With GGA-PBEsol, we obtain for a neutral Mn vacancy in CuMnSeTe [Cm] (32-atom cell) a mean outward shift of the defect site's first shell of neighbours of -0.202 Å and a largest shift of a host atom of 0.257 Å.

With HSE06, we obtain for a neutral O vacancy defect (site 4 of 7) in BaCuP2O7 [P-1, no. 2] (44-atom cell) a mean outward shift of the defect site's first shell of neighbours of -0.249 Å and a largest shift of a host atom of 0.792 Å.

Calculations on a neutral Al antisite on the B site in Ga2Al3BN6 [R3, no. 146] (48-atom cell) with HSE06 yield a mean outward shift of the defect site's first shell of neighbours of 0.221 Å and a largest shift of a host atom of 0.229 Å.

With r²SCAN, we obtain for a neutral Ga vacancy defect (site 3 of 3) in In4Ga3As7 [P1, no. 1] (28-atom cell) a mean outward shift of the defect site's first shell of neighbours of -0.164 Å and a largest shift of a host atom of 0.338 Å.

Calculations on a neutral S antisite on the Se site (site 3 of 7) in Sn2Pt3S3Se7 [P3m1, no. 156] (45-atom cell) with r²SCAN+rVV10 yield a mean outward shift of the defect site's first shell of neighbours of -0.041 Å and a largest shift of a host atom of 0.043 Å.

With r²SCAN, we obtain for a neutral Zr vacancy defect in ZrPd5Ga [P4/mmm, no. 123] (28-atom cell) a mean outward shift of the defect site's first shell of neighbours of -0.035 Å and a largest shift of a host atom of 0.055 Å.

With r²SCAN+D3(BJ), we obtain for a neutral W vacancy defect (site 2 of 2) in TaW2MoSe8 [Cm, no. 8] (24-atom cell) a mean outward shift of the defect site's first shell of neighbours of 0.046 Å and a largest shift of a host atom of 0.165 Å.

With r²SCAN, we obtain for a neutral Co-on-W antisite in W2CoPt [I4/mmm] (36-atom cell) a mean outward shift of the defect site's first shell of neighbours of -0.022 Å and a largest shift of a host atom of 0.044 Å.

With r²SCAN, we obtain for a neutral As vacancy defect (next to 2 Ga and 2 In) in In3Ga3P4As2 [Pmm2, no. 25] (24-atom cell) a mean outward shift of the defect site's first shell of neighbours of -0.171 Å and a largest shift of a host atom of 1.161 Å.

Calculations on a neutral N vacancy (site 2 of 7) in YSc5InN7 [R3m] (42-atom cell) with r²SCAN yield a mean outward shift of the defect site's first shell of neighbours of 0.086 Å and a largest shift of a host atom of 0.111 Å.

Calculations on a neutral Y vacancy defect (site 3 of 4) in ordered Y3Sc0.5Ga0.5N4 [P2/m, no. 10] (32-atom cell) with r²SCAN yield a mean outward shift of the defect site's first shell of neighbours of 0.127 Å and a largest shift of a host atom of 0.464 Å.

With r²SCAN, we obtain for a neutral Sn vacancy defect (8-fold site) in Sr2AgSn5 [I4mm, no. 107] (32-atom cell) a mean outward shift of the defect site's first shell of neighbours of -0.106 Å and a largest shift of a host atom of 0.288 Å.

With r²SCAN, we obtain for a neutral Li vacancy defect in LiMgFeO3 [C2, no. 5] (36-atom cell) a mean outward shift of the defect site's first shell of neighbours of 0.087 Å and a largest shift of a host atom of 0.134 Å.

With HSE06, we obtain for a neutral Cl vacancy (site 3 of 3) in TlZnCl3 [Cc] (30-atom cell) a mean outward shift of the defect site's first shell of neighbours of -0.329 Å and a largest shift of a host atom of 0.541 Å.

Calculations on a neutral Al-on-Ga antisite (site 2 of 4) in Ga2AlPSb2 [P1] (36-atom cell) with GGA-PBEsol yield a mean outward shift of the defect site's first shell of neighbours of 0.004 Å and a largest shift of a host atom of 0.014 Å.

With r²SCAN, we obtain for a neutral As vacancy defect (next to 2 B) in In2B2PAs3 [Cm, no. 8] (32-atom cell) (remark: doubtful: the result may have an error that comes from the set-up or the analysis) a mean outward shift of the defect site's first shell of neighbours of 0.482 Å.